First-principles data

Crystal; Space group; Method; Result
Ba3SrLa2Te6; C2/m; r²SCAN+rVV10; formation energy -2.0 eV per atom
ordered Ba0.75Sr2.25AlO4F; P422, #89; r2SCAN; "electron mass (in the ab plane) 0.82 m_e; electron mass (along c) 0.59 m_e"
Sn5 Sr1 Te6; C2/m, #12; r²SCAN+rVV10 shifted to the HSE06 gap; "refractive index at long wavelengths 5.19; electronic permittivity 27.0; refractive index at 589 nm 4.86; birefringence at long wavelengths 0.099; birefringence at 589 nm 1.614; onset of direct absorption at 1 per μm 0.92 eV"
Cu1 Ga2 Ir3 Mg3; P-62m, #189; r2SCAN; "permittivity at 633 nm (ε1) -4.3; permittivity at 633 nm (ε2) 15"
Se2 Te5 Y5; C2/m, #12; r²SCAN+rVV10; "mean Bader charge (Y) 1.85 e; mean Bader charge (Te) -1.31 e; mean Bader charge (Se) -1.35 e"
α-Ni2P2O7; P21/c, #14; r²SCAN+U; "electron density of states mass 12 m_e; effective density of conduction states at 300 K 1e+21 per cm³; distance to the next conduction band of its spin 0.00 eV; distance to the conduction bottom of the other spin 0.05 eV; hole mass 7.9 m_e; hole density of states mass 5.5 m_e"
Ba1 Li2 Si2 Zn2; R-3m, #166; r2SCAN; states at the Fermi level 0.27 per eV per atom
Ir1 Ni2 Ta1; Amm2, #38; r2SCAN; "interband ε2 (0.5 eV) 47; interband ε2 (0.75 eV) 42; interband ε2 (1 eV) 37; interband ε2 (1.25 eV) 40; interband ε2 (1.5 eV) 38; interband ε2 (2 eV) 31"